DFT results

r²SCAN+rVV10 run on bare W(110), reaction Hf(MeCp)2Me(OMe) → C14H19HfO* + H* (by C-H scission; Hf(MeCp)2Me(OMe) = methoxo(methyl)bis(methylcyclopentadienyl)hafnium) at a full inhibitor layer of butylphosphonic acid (bound by BuPO3H2 → PC4H10O3* + ½ H2; 5.4 per nm²), 1.48 nm² cell (remark: not checked against measurements; from a constrained structure, not a true saddle; the inhibitors move aside, over an unknown barrier) finished: ETS relative to the separated reactants = 7.22 eV, activation barrier from the adsorbed state = 7.84 eV, ETS(inhibited) − ETS(uninhibited), each at its best site = 10.15 eV
hybrid DFT (HSE06) run on an O vacancy near the interface of amorphous Al2O3 on bixbyite In2O3(001), 2.5 Å into the bixbyite In2O3 from interface 2, total charge +1, reaction: H in the O vacancy → the vacancy + H on a nearby anion (remark: one path at one site in one model; not checked against measurements) finished: forward energy barrier = 1.77 eV
DFT (r2SCAN) run on oxygen at the coincidence-lattice interface of copper (111) with the tantalum-terminated (0001) face of WC-type TaN, most stable site, one solute atom per 0.66 nm², matched at 4:3 surface cells, rotated by 30°, TaN strained by -0.6% and -0.6% (remark: an idealized interface, with no sites tried inside the TaN) finished: solute-to-nearest-Cu distance for the O solute = 1.99 Å, solute-to-nearest-Ta distance for the O solute = 2.01 Å, solute-to-nearest-N distance for the O solute = 2.63 Å, Bader charge on the O solute atom = -1.25 e, V_Voronoi of the O solute = 11.9 Å³
RPBE on r²SCAN geometries run on AlN [P63mc], recoiling N atom, wurtzite structure, bonded to 4 Al, 192-atom cell at 0 K, kicked along [0.45 -1 0.55 0.56], 32° from pointing at a bonded neighbour, on a line that passes 1.0 Å from the Al atom 1.6 Å ahead, one trajectory after a recoil of 22.6 eV (remark: not checked against measurements) finished: trajectory's peak potential energy above that of the defect-free crystal = 18.14 eV
RPBE//r²SCAN+rVV10 run on otherwise hydrogen-covered germanium (110) surface, reaction H2Se(g) → SeH* + H* (dissociative adsorption) at two bonded surface atoms (bare Ge and bare Ge), 1.36 nm² cell (remark: r2SCAN+rVV10 missed its lab check on barriers) finished: activation energy from the adsorbed state = 0.27 eV, ETS relative to separated reactants = 0.16 eV, activation energy of the reverse reaction = 1.34 eV
r²SCAN+rVV10 run on one Ir atom on defect-free freestanding single-layer 1H-WSe2, where it lands finished: QB(Ir) = -0.12 e, Hirshfeld spin population of Ir, N↑ − N↓ = 0.62 Bohr magnetons, spin moment of the whole cell (N↑ − N↓) = 1 Bohr magnetons, shortest Ir–Se interatomic distance = 2.34 Å, shortest Ir–W interatomic distance = 2.70 Å
DD-PBE0 on HSE06 geometries run on wurtzite gallium(III) nitride [P63mc], N-Al pair (N_i–Al_Ga), charge +2, spin 1/2, about C1 symmetry, nucleus: Al with 4 N at 1.84 to 1.91 Å, part of the defect, 1.91 Å from the atom with the most spin (remark: the isotropic part lacks core polarization) finished: a_iso(²⁷Al) = 6.95 MHz, ²⁷Al anisotropic hyperfine constant b (A∥ = a + 2b) = 3.18 MHz
hybrid DFT (HSE06) run on substitutional zinc (Zn_Hf) near the interface in an amorphous HfO2-on-InGaZn4O7 stack, both layers amorphous, 1.0 Å into the amorphous HfO2 from interface 1, at a site bonded to 5 O (remark: one site in one model; a metastable level; this method missed its lab check) finished: Et − Ev (+1/0), a-HfO2 = 0.93 eV, depth of the (+1/0) defect level below the conduction band edge of amorphous HfO2 = 4.62 eV, Et − Ev (-1/-2), a-InGaZn4O7 = 1.45 eV, depth of the (-1/-2) defect level below the conduction band edge of amorphous InGaZn4O7 = 1.02 eV, Et − Ev (-1/-2), a-HfO2 = 1.18 eV, depth of the (-1/-2) defect level below the conduction band edge of amorphous HfO2 = 4.37 eV
HSE06 (relaxed in HSE06) run on interstitial F in amorphous In-Ga-Zn-O with an In:Ga:Zn atomic ratio of 2:1:3, at a site where it rests at charge -1 as a fluoride ion, with F bonded to Ga at 1.89 Å, Ga at 2.12 Å, Fermi level at the conduction band minimum, against ½F2 (remark: a learned potential made the glass; not checked against measurements; one site in one model) finished: formation energy in charge state -1 = -2.98 eV
LAK run on TiCu2P [I41/amd], r2SCAN structure finished: ballistic conductance per unit area across the (001) plane = 0.347 ×10¹⁵ S/m², ballistic conductance per unit area across the (100) plane = 0.458 ×10¹⁵ S/m², ballistic conductance per unit area across the (110) plane = 0.489 ×10¹⁵ S/m², ballistic conductance per unit area across the (101) plane = 0.457 ×10¹⁵ S/m², ballistic conductance per unit area across the (111) plane = 0.488 ×10¹⁵ S/m²
transition-state theory with Eckart tunneling on PBE0-D3(BJ)//ωB97X-D3(BJ) run on the gas-phase protolysis AlH(CH3)2 + N2H4 → Al(NH2NH)(CH3)2 + H2 (remark: the same calculation in ωB97M-V missed its lab check on rates) finished: log10 of the bimolecular rate constant in cm³/(molecule·s) at 100 °C (high-pressure limit) = -13.4, log10 of the bimolecular rate constant in cm³/(molecule·s) at 200 °C (high-pressure limit) = -13.5, log10 of the bimolecular rate constant in cm³/(molecule·s) at 300 °C (high-pressure limit) = -13.5, log10 of the bimolecular rate constant in cm³/(molecule·s) at 400 °C (high-pressure limit) = -13.5
RPBE//rev-vdW-DF2 run on CH3C(CH)CH2 adspecies on the Al termination of Al3Ta(110) (remark: the same calculation in rev-vdW-DF2 missed its lab check) finished: formation energy ΔEf with respect to gaseous CH4 and H2 = 4.87 eV
optB88-vdW//PBE0-D3(BJ) run on the gas-phase reaction W((CH3)3CN)2(N(CH3)2)2 → W(CH3C(CH3)N)((CH3)3CN)(N(CH3)2)2 + CH3 (remark: not checked against measurements) finished: ΔHr(T = 298 K) = 274.7 kJ mol⁻¹
DFT (r2SCAN) run on amorphous indium-gallium oxide (2:1 In:Ga), O atom (bonded to 2 In and 1 Ga; to 3 In and 1 Ga without the defect; 1.49 Å from the defect) at interstitial H (charge -1; as a hydroxyl; nearest metals Ga at 2.4 Å, In at 2.5 Å, Ga at 2.6 Å, In at 2.6 Å and In at 2.7 Å) (remark: such values missed their lab check; a learned potential made the glass; metals trap two of the electrons, and in HSE06 such forms are almost never as stable as charge +1) finished: oxygen-17 quadrupolar coupling C_Q = 3.19 MHz, quadrupolar asymmetry = 0.72
rev-vdW-DF2 run on RuO on CO-precovered Ru(0001) (3.9 CO/nm²), 1.02 nm² cell finished: shortest Ru_ads–Ru_surf distance = 2.35 Å, smallest bond length between O of the adsorbate and Ru of the surface = 1.99 Å, Ru-O bond length of the adsorbed species = 1.98 Å
hybrid DFT (HSE06) run on N substituting for Se in free-standing monolayer 2H-MoSe2 (remark: such values missed their lab check) finished: trap level Et − Ev (0/+) = -0.08 eV, trap depth Ec − Et (0/+) = 2.06 eV, defect level ε(+1/0) with respect to the vacuum level = -5.80 eV, trap level Et − Ev (−/0) = 0.93 eV, trap depth Ec − Et (−/0) = 1.05 eV, defect level ε(0/-1) with respect to the vacuum level = -4.79 eV
DFT (r2SCAN) run on La,Y-codoped polar orthorhombic (Pca2_1) HfO2 with La on 6.25% and Y on 6.25% of the cation sites and compensating vacancies on 3.12% of the O sites, stress-free, one quasi-random Hf28La2Y2O62 cell, uniform polarization reversal through the tetragonal structure (remark: the same calculation in r2SCAN+rVV10 missed its lab check; includes an atom's hop to another site; the tetragonal structure is distorted; real films switch at far lower fields) finished: Ec,int from the path's maximum slope, forward direction = 9.7 MV/cm, intrinsic coercive field for backward switching, from the steepest slope of the energy path = 13.6 MV/cm
rev-vdW-DF2 run on amorphous SiO2 with 4.1 OH/nm², band of the O-H stretch of hydrogen-bonded OH bonded to Si (the higher in wavenumber of 2 such; one mode per cell) at the reacting site before the step O-H* + SiMe2(NMe2)2 → O-SiMe(NMe2)2* + CH4, 1.5 nm² cell (remark: one small patch, and a learned potential made the glass) finished: average length of the stretching bonds = 0.985 Å
DFT (r2SCAN) run on Cl segregant at the Al-terminated Ir(111)/α-Al2O3(0001) coincidence interface, most stable site, one solute atom per 0.77 nm², matched at 3:1 surface cells, rotated by 30°, Al2O3 strained by -1.1% and -1.1% (remark: an idealized interface, with no sites tried inside the Al2O3) finished: solute-to-nearest-Ir distance for the Cl solute = 2.28 Å, solute-to-nearest-O distance for the Cl solute = 2.53 Å, solute-to-nearest-Al distance for the Cl solute = 2.79 Å, Bader charge on the Cl solute atom = -0.39 e, V_Voronoi of the Cl solute = 15.6 Å³
r²SCAN+rVV10 run on amorphous Al2O3 with 7.2 OH/nm², reaction Mo(CO)6 → Mo(CO)5* + CO at a full inhibitor layer of benzenethiol (bound by PhSH + OH* → C6H5S* + H2O; 2.7 per nm²), less one molecule per cell,, 1.11 nm² cell (remark: one patch of a glass that a learned potential made; the slab has a lower form) finished: QTAIM charge of the reacting O atom at the transition state = -1.43 e, QTAIM charge of the reacting Mo atom at the transition state = 1.45 e, QTAIM charge of the reacting C atom at the transition state = 1.12 e
optB88-vdW//rev-vdW-DF2 run on Mo(CH2CHCH2)2* dissociation into Mo(CH2CHCH2)* and CH2CHCH2* on Mo(110) (remark: this method puts whole depositions too far uphill) finished: ΔE_rxn (species adsorbed separately) = 0.26 eV
PBEsol on r²SCAN+rVV10 geometries run on vacuum-separated Hf0.5Zr0.5O2 (100) slab containing 6 cation planes and constructed from the non-centrosymmetric orthorhombic structure (space group Pca2_1), polar axis c, Hf and Zr in alternate planes, at -3% biaxial strain, bare (remark: not checked against measurements) finished: specific surface energy (mean of both faces, relative to the equally strained crystal) = 1.60 J/m², ΔE vs. unstrained bulk m-phase (P21/c) = 524.0 meV per cation, E_bulk(parent crystal, same strain) − E_bulk(monoclinic P21/c, unstrained) = 124.8 meV per cation, vacuum level offset ΔE_vac (positive polar face minus negative polar face) = -0.16 eV
LAK run on Zr2SbP [P63/mmc], r2SCAN structure finished: ballistic conductance per unit area across the (0001) plane = 0.164 ×10¹⁵ S/m², ballistic conductance per unit area across the (10-10) plane = 0.202 ×10¹⁵ S/m², ballistic conductance per unit area across the (11-20) plane = 0.206 ×10¹⁵ S/m², ballistic conductance per unit area across the (10-11) plane = 0.202 ×10¹⁵ S/m²
PBE0-D3(BJ)//ωB97X-D3(BJ) run on gas-phase dissociative electron attachment e⁻ + SnMe3(OiPr) → SnMe2(OiPr) + CH3⁻ (remark: not checked against measurements) finished: thermochemical reaction threshold ΔE(0 K) = 2.89 eV
r²SCAN+rVV10 run on HCl/a-HfO2 at 6.7 HCl adsorbed per nm², with 6.7 OH per nm² before adsorption, 1.20 nm² cell (remark: a rebuilt layer, which a real surface needn't reach; one patch of a glass that a learned potential made) finished: number of cleaved back bonds in the supercell = 8
PBE0-D3(BJ)//ωB97X-D3(BJ) run on fragmentation of an isolated GeH2(CF3) molecule into GeH2⁻ and CF3 upon electron attachment (remark: not checked against measurements) finished: thermochemical reaction threshold ΔE(0 K) = 0.91 eV
DFT (r2SCAN) run on O vacancy in a sandwich of monoclinic HfO2(010) between Mo(110) electrodes, 4.4 Å from the electrode's outer plane at interface 1, in the monoclinic HfO2, at a site bonded to 3 Hf, 9.4×10¹³ per cm² (remark: one site in one model) finished: electrons donated by the defect to the electrode (Bader) = 0.28, minimum Hf-Hf distance across the vacant site = 3.35 Å
LAK run on Ni3ZnB2 [C2/m], r2SCAN structure, axes b < c < a finished: ratio λ/⟨σ⟩ of mean free path to direction-averaged conductivity (constant λ) = 14.8 ×10⁻¹⁶ Ω m²
DFT (r2SCAN) run on Mo3CoB3 [Cmcm], r2SCAN structure, axes a < b < c finished: a-axis ρ₀λ figure of merit in the constant-mean-free-path approximation = 14.3 ×10⁻¹⁶ Ω m², ρλ along the b axis at constant λ = 22.1 ×10⁻¹⁶ Ω m², product of bulk resistivity and electron mean free path for current along c, with constant mean free path = 13.1 ×10⁻¹⁶ Ω m², ratio λ/⟨σ⟩ of mean free path to direction-averaged conductivity (constant λ) = 15.6 ×10⁻¹⁶ Ω m²
DFT (r2SCAN) run on wurtzite AlN containing 33.3 at.% scandium relative to total cations, (0001) film at -2% biaxial strain, one quasi-random Al32Sc16N48 cell (remark: not checked against measurements) finished: c-axis longitudinal speed of sound under open-circuit conditions = 9.29 km s⁻¹
ωB97M-V//ωB97X-D3(BJ) run on gas-phase dissociation GeMe2(SiH3)⁺ → GeMe(SiH3) + CH3⁺ (remark: not checked against measurements) finished: fragmentation energy at 0 K = 5.49 eV
binary-encounter-Bethe (BEB) theory on Hartree-Fock orbitals with an ωB97M-V threshold run on gaseous Se(SiMe3)2, name: bis(trimethylsilyl)selenium (remark: not checked against measurements) finished: rate coefficient for ionization by electron impact (Maxwell–Boltzmann distribution, k_BT_e = 2 eV) = 9.3e-16 m³/s, rate coefficient for ionization by electron impact (Maxwell–Boltzmann distribution, k_BT_e = 3 eV) = 6.6e-15 m³/s, rate coefficient for ionization by electron impact (Maxwell–Boltzmann distribution, k_BT_e = 5 eV) = 4e-14 m³/s, rate coefficient for ionization by electron impact (Maxwell–Boltzmann distribution, k_BT_e = 10 eV) = 2e-13 m³/s